{"formula": "scheelite-type KTcO4", "sg": "I4_1/a", "xc": "r2SCAN", "modulus of elasticity in shear [GPa]": 13.1, "Young's modulus [GPa]": 33.5, "Poisson's ratio σ": 0.28, "mass per unit volume [g cm⁻³]": 3.31, "bulk modulus of elasticity [GPa]": 25.1, "universal elastic anisotropy index": 0.38}
{"formula": "CdZn3Al8S16", "sg": "R3m", "xc": "r2SCAN", "distance between the nearest zinc and sulfur atoms [Å]": 2.31, "distance between the nearest aluminum and sulfur atoms [Å]": 2.39, "distance between the nearest cadmium and sulfur atoms [Å]": 2.45}
{"formula": "C2H8N4O3", "sg": "P2_1/c", "xc": "r²SCAN+rVV10", "electron DOS effective mass [m_e]": 4.7, "conduction band effective density of states Nc at 300 K [per cm³]": 2.6e+20, "energy separation to the next conduction band [eV]": 0.00, "effective hole mass [m_e]": 7.1, "hole DOS effective mass [m_e]": 9.3, "300 K effective density of valence-band states NV [per cm³]": 7.1e+20}
{"formula": "C14H16O", "sg": "P-1", "xc": "r²SCAN+rVV10", "effective electron mass along a direction 3° from [010] [m_e]": 2.2, "conduction-band effective mass at 12° from [10−1] [m_e]": 13, "conduction-band effective mass at 10° from [101] [m_e]": 38}
{"formula": "Sc3MnC3", "sg": "Cmcm", "xc": "r²SCAN + SOC", "orbital moment μL of Mn for spins parallel to the c axis [Bohr magnetons]": -0.007, "orbital moment per Mn atom (M ∥ a) [Bohr magnetons]": 0.005}
{"formula": "Rb2KH3", "sg": "Immm", "xc": "r²SCAN+rVV10", "Vzz at the Rb nucleus [×10²¹ V/m²]": 0.86, "rubidium electric field gradient (EFG) asymmetry parameter": 0.14, "magnitude of e²qQ/h at the Rb site [MHz]": 2.78, "maximum rubidium nuclear quadrupole resonance (NQR) frequency [MHz]": 1.39, "Vzz at the K nucleus [×10²¹ V/m²]": -0.69, "potassium electric field gradient (EFG) asymmetry parameter": 0.74}
{"formula": "Zr5Co2In4", "sg": "Pbam", "xc": "r2SCAN", "Bader volume averaged over Zr sites [Å^3]": 16.5, "Bader volume averaged over Co sites [Å^3]": 18.5, "Bader volume averaged over In sites [Å^3]": 24.5}
{"formula": "Rb3SrMn2F9", "sg": "P-3m1", "xc": "r²SCAN+U", "ΔHf [eV/atom]": -3.24}